Simulation summary

| crystal | space group | functional | formation enthalpy [eV/atom] |
|---|---|---|---|
| Y4VP2Se | P2/m | PBEsol | -0.99 |
| rhombohedral KLiF$_2$ | R-3m, rhombohedral | LDA | -2.97 |